V4Mo3O19 (P21/m), (001) surface by r²SCAN+rVV10 → surface energy 0.19 J/m²
Cs3Au3Bi2 (R-3m), (0001) surface by DFT-r2SCAN → surface energy 0.13 J/m²
Ba3Sc4O9 (R-3), (01-15) surface by DFT-r2SCAN → surface energy 1.16 J/m²
Ti4ON4 (Cm), (001) surface by DFT-r2SCAN → surface energy 1.16 J/m²
Al6MoO12 (R-3), (0001) surface by DFT-r2SCAN → surface energy 1.24 J/m²
Mn4Rh3Pt (P4/mmm), (110) surface by DFT-r2SCAN → surface energy 2.15 J/m²
Nb3VN4 (P63/mmc), (10-10) surface by DFT-r2SCAN → surface energy 2.36 J/m²
Be7B2C3 (P63mc), (20-21) surface by DFT-r2SCAN (remark: may be polar) → surface energy 1.82 J/m²
B2 TiBe, (310) surface by DFT-r2SCAN → surface energy 2.83 J/m²
Li6LaAs3 (P63mc), (11-20) surface by DFT-r2SCAN (remark: perhaps lowered by a distortion) → surface energy 0.78 J/m²
Fe2RuPd (Fm-3m), (210) surface by DFT-r2SCAN → surface energy 2.46 J/m²
Zr3V2CrAs3 (I4/mmm), (116) surface by DFT-PBEsol → surface energy 1.69 J/m²
Be5B12 (R3m), (20-25) surface by DFT-r2SCAN → surface energy 1.58 J/m²
Sr3C4Te (Immm), (010) surface by DFT-r2SCAN → surface energy 0.52 J/m²
WCo3 (P-6m2), (0001) surface by DFT-r2SCAN → surface energy 2.23 J/m²
TlCu2AsS4 (I-42m), (001) surface by r²SCAN+rVV10 (remark: may be polar) → surface energy 0.36 J/m²